Calculated properties

DFT-r2SCAN predicts that Ce(IO3)2F2 in Pna21 has a per-atom electron population of the occupied O(2p) states of 4.8, a barycentre of the filled part of the O 2p band referenced to the valence band edge Ev of -1.97 eV, a per-atom electron population of the occupied F(2p) states of 5.4 and a barycentre of the filled part of the F 2p band referenced to the valence band edge Ev of -2.76 eV.

DFT-r2SCAN predicts that LaMg2Zn3 in P6/mmm has a mean Bader atomic volume of lanthanum of 26.6 Å^3, a mean Bader atomic volume of magnesium of 6.8 Å^3 and a mean Bader atomic volume of zinc of 27.3 Å^3.

r2SCAN+rVV10 predicts that RbCu3Se2 in P-3m1 has a volume per atom of 26.1 Å³ per atom.

DFT-r2SCAN predicts that Y3Ni3Zn8 in Immm has an imaginary dielectric function ε2 (interband only) at 0.5 eV of 126, an imaginary dielectric function ε2 (interband only) at 0.75 eV of 65, an imaginary dielectric function ε2 (interband only) at 1 eV of 42, an imaginary dielectric function ε2 (interband only) at 1.25 eV of 33, an imaginary dielectric function ε2 (interband only) at 1.5 eV of 24 and an imaginary dielectric function ε2 (interband only) at 2 eV of 17.

DFT-r2SCAN gives Mg5Ag4Al4 in I4/m a volume-normalised absorption cross-section of a small spherical particle in water over 400–700 nm of 8.8 μm²/μm³ and a volume-normalised absorption cross-section of a small spherical particle in water over 700–1350 nm of 2.1 μm²/μm³.

DFT-r2SCAN predicts that CeTi2O6 in C2/c has a per-atom electron population of the occupied O(2p) states of 4.8 and a barycentre of the filled part of the O 2p band referenced to the valence band edge Ev of -1.96 eV.

DFT-r2SCAN predicts that Co2SnP in Pmmn has an imaginary dielectric function ε2 (interband only) at 3 eV of 15 and an imaginary dielectric function ε2 (interband only) at 5 eV of 13.

DFT-r2SCAN predicts that cubic zinc hexafluorozirconate has a C11 of 193 GPa, a C12 of 39.2 GPa and a C44 of 17.6 GPa.

DFT-r2SCAN gives CaCu5 in R32 a Drude plasma frequency of 4.53 eV, a root-mean-square Fermi velocity of 5.94 ×10⁵ m/s, an interconnect figure of merit ρλ of 15.2 ×10⁻¹⁶ Ω m², a lowest free-carrier plasma energy of 3.78 eV, a maximum Drude plasma frequency of 4.86 eV and an electrical resistivity times electron mean free path (ρ·λ) for transport along the best axis of 13.9 ×10⁻¹⁶ Ω m².

DFT-r2SCAN predicts that SrZr2F10 in C2/c has an electron band mass of 4.20 mₑ.

DFT-r2SCAN predicts that BaCo2Sn8 in Cccm has a compression modulus of 58 GPa.

DFT-r2SCAN gives SrCoSi2 in Cmcm a PDOS(EF) of strontium 4d orbitals per eV per atom of Sr of 0.30, a PDOS(EF) of cobalt 3d orbitals per eV per atom of Co of 0.73 and a PDOS(EF) of silicon 3p orbitals per eV per atom of Si of 0.25.

DFT-r2SCAN predicts that La2Ag4ZnAl3 in P-4m2 has a volume per atom of 21.3 Å³ per atom.

DFT-r2SCAN predicts that Ca4Co3C5 in P-1 has a volume per atom of 15.8 Å³ per atom.

DFT-r2SCAN gives Ti2AuIn in Pmmm a Ti–Ti nearest-neighbor distance of 2.74 Å, a Ti–Au nearest-neighbor distance of 2.89 Å and an Au–In nearest-neighbor distance of 2.92 Å.

r2SCAN+rVV10 predicts that C12H10N2O5 in P-1 has a hole effective mass along b of 25 mₑ.